DFT results

Crystal; Case; Functional; Remark; Result
a free-standing (-101) film of 8 cation layers cut from monoclinic (P21/c) HfO2; with 3 × (O replaced by NH) on each face per 35 Å² cell; r²SCAN+rVV10; not checked against measurements; "mean QTAIM charge of the cations in cation plane 1 from the surface (top and bottom averaged) 2.53 e; mean QTAIM charge of the cations in cation plane 2 from the surface (top and bottom averaged) 2.58 e; mean QTAIM charge of the cations in cation plane 3 from the surface (top and bottom averaged) 2.64 e; mean QTAIM charge of the cations in cation plane 4 from the surface (top and bottom averaged) 2.66 e"
freestanding rutile-type SnO2 (P42/mnm) nanosheet with (101) faces and a thickness of 6 cation layers; 1 O replaced by NH on each surface per 27 Å² cell; r²SCAN+rVV10; not checked against measurements; "mean QTAIM charge of the cations in cation plane 1 from the surface (top and bottom averaged) 2.37 e; mean QTAIM charge of the cations in cation plane 2 from the surface (top and bottom averaged) 2.60 e; mean QTAIM charge of the cations in cation plane 3 from the surface (top and bottom averaged) 2.60 e"
a free-standing (011) film of 8 cation layers cut from polar orthorhombic (Pca21) ZrO2; polar axis c, with 1 H2O taken up on each face per 38 Å² cell; r²SCAN+rVV10; "not checked against measurements; it may have no barrier to the lower form; only metastable"; "⟨q_Bader⟩ of cations in cation layer 1 (numbered from the surface that P points to) 2.63 e; ⟨q_Bader⟩ of cations in cation layer 2 (numbered from the surface that P points to) 2.68 e; ⟨q_Bader⟩ of cations in cation layer 3 (numbered from the surface that P points to) 2.67 e; ⟨q_Bader⟩ of cations in cation layer 4 (numbered from the surface that P points to) 2.68 e; ⟨q_Bader⟩ of cations in cation layer 5 (numbered from the surface that P points to) 2.68 e; ⟨q_Bader⟩ of cations in cation layer 6 (numbered from the surface that P points to) 2.68 e"
free-standing Hf0.5Zr0.5O2 slab (parent phase: polar orthorhombic Pca21, orientation: (001), cation layers: 6); polar axis c, Hf and Zr in alternate planes, with 1 × (O replaced by N on the positive face and H⁺ added on the negative face) per 26 Å² cell; r²SCAN+rVV10; not checked against measurements; "⟨q_Bader⟩ of cations in cation layer 1 (numbered from the surface that P points to) 2.54 e; ⟨q_Bader⟩ of cations in cation layer 2 (numbered from the surface that P points to) 2.60 e; ⟨q_Bader⟩ of cations in cation layer 3 (numbered from the surface that P points to) 2.67 e; ⟨q_Bader⟩ of cations in cation layer 4 (numbered from the surface that P points to) 2.67 e; ⟨q_Bader⟩ of cations in cation layer 5 (numbered from the surface that P points to) 2.67 e; ⟨q_Bader⟩ of cations in cation layer 6 (numbered from the surface that P points to) 2.62 e"
suspended 4-cation-layer-thick TiO2 membrane cut parallel to the (101) plane of anatase (I41/amd); 2×1 cell, with 1 × (O replaced by 2 F) on each face per 39 Å² cell; r²SCAN+rVV10; not checked against measurements; "mean QTAIM charge of the cations in cation plane 1 from the surface (top and bottom averaged) 2.35 e; mean QTAIM charge of the cations in cation plane 2 from the surface (top and bottom averaged) 2.36 e"
substrate-free alpha-Al2O3 film (R-3c corundum) with (10-10) orientation and 12 layers of cations; Miller indices referred to a 4.8 × 4.8 × 13.0 Å cell, NH substituted for O, 3 per 62 Å² surface cell on each side; r²SCAN+rVV10; not checked against measurements; "mean QTAIM charge of the cations in cation plane 1 from the surface (top and bottom averaged) 2.45 e; mean QTAIM charge of the cations in cation plane 2 from the surface (top and bottom averaged) 2.50 e; mean QTAIM charge of the cations in cation plane 3 from the surface (top and bottom averaged) 2.51 e; mean QTAIM charge of the cations in cation plane 4 from the surface (top and bottom averaged) 2.52 e; mean QTAIM charge of the cations in cation plane 5 from the surface (top and bottom averaged) 2.52 e; mean QTAIM charge of the cations in cation plane 6 from the surface (top and bottom averaged) 2.52 e"
substrate-free alpha-Ga2O3 film (R-3c corundum) with (11-20) orientation and 6 layers of cations; indexed with a = 5.0 Å, b = 5.0 Å, c = 13.4 Å, no adsorbates; r²SCAN+rVV10; not checked against measurements; "mean QTAIM charge of the cations in cation plane 1 from the surface (top and bottom averaged) 1.91 e; mean QTAIM charge of the cations in cation plane 2 from the surface (top and bottom averaged) 1.97 e; mean QTAIM charge of the cations in cation plane 3 from the surface (top and bottom averaged) 1.98 e"